Computed values

compound  space group  system  method  remark  result  lab value
La2AgSi  -  (010) film, about 9 Å thick (on the ordered crystal's own axes), with Cu for the outermost Ag  AM05  -  E_vac − E_F 2.29 eV  -
NiCuSn₆  R-3, no. 148  Pd at the Ni position, 1 in every 4 substituted  r2SCAN+SOC  -  average DOS within approximately ±0.4 eV of the Fermi level 0.419 states/eV per atom  -
ordered W₀.₄Mo₀.₆S₀.₄Se₁.₆  -  Ta at the W position (next to 6 Se) in a sheet, Ta doping level: 25%  mTASK  -  computed largest gap near E_F 1.541 eV; computed energy of the lowest unoccupied state relative to the highest occupied state 0.000 eV  -
Ba₂ZnSi₃  Fmmm, no. 69  neutral Ba-site vacancy (next to 8 Si and 4 Zn), 24-atom supercell  r2SCAN+SOC  -  average DOS within approximately ±0.4 eV of the Fermi level 0.299 states/eV per atom  -
Au3In4Bi3  P3m1  (11-20) surface, 6.7 Å film  DFT (PBEsol)  doubtful  average DOS within approximately ±0.2 eV of the Fermi level 0.275 states/eV per atom  -
HCrO₂  Cc, no. 9  -  hybrid DFT (HSE06)  -  computed largest gap near E_F 4.569 eV; computed energy of the lowest unoccupied state relative to the highest occupied state 4.569 eV; maximum site-projected spin moment 2.585 μ_B  HCrO2 (phase not stated): optical gap = 3.0 eV (n-type inner layer of passive film on Cr, pH 8.5 buffer, photocurrent spectroscopy)
YC₂ (yttrium dicarbide)  C2/m, no. 12  N at the C position (next to 1 C), 1 in every 16 substituted  SOGGA  -  average DOS within approximately ±0.4 eV of the Fermi level 0.147 states/eV per atom  -
Mg₂Sc₆N  Fm-3m, no. 225  (111) facet, 15.7 Å thick  DFT (r2SCAN)  -  E_vac − E_F 4.02 eV  -
RuCo₃Cu  R3m, no. 160  (11-20) facet, 5.1 Å thick  PBEsol+DMFT  -  largest long-lived d-shell local moment in the paramagnetic state 1.279 μ_B; instantaneous d-shell moment (maximum over sites) 1.757 μ_B; mass enhancement m*/m 2.689  -
delta-chromium  -  substitutional Cu (12-fold site), 1 in every 32 substituted  AM05  -  average DOS within approximately ±0.4 eV of the Fermi level 0.889 states/eV per atom  -
Ba₂Sc₂O₅  C2/c, no. 15  H at the O position (site 2 of 4), 1 in every 20 substituted  hybrid DFT (HSE06)  -  maximum site-projected spin moment 0.030 μ_B  -
W₂N₃ (ditungsten trinitride)  Cm, no. 8  -  HSEsol  doubtful: the average over energy may be far from the value at the Fermi level itself, and can even change the other way  average DOS within approximately ±0.4 eV of the Fermi level 0.046 states/eV per atom  -
NbSn₃S₈  -  Ta at the Nb position in a sheet, 1 in every 4 substituted  optPBE-vdW  doubtful: it includes the strain energy of another functional's geometry  energy of substitution -0.18 eV  -
In₂Al₄N₃P₃  P3m1, no. 156  Ge at the Al position (site 4 of 4), 1 in every 12 substituted  hybrid DFT (HSE06)  doubtful: it includes the strain energy of another functional's geometry  energy of substitution 1.77 eV  -
BaCdAsF  P4/nmm, no. 129  (100) facet, 13.1 Å thick  DFT (r2SCAN)  doubtful: it includes the strain energy of another functional's geometry  surface energy 0.70 J/m²  -
SiSSe  P-1, no. 2  O at the S position, 1 in every 12 substituted  HSE06+D3(BJ)  doubtful: it includes the strain energy of another functional's geometry  energy of substitution -2.17 eV  -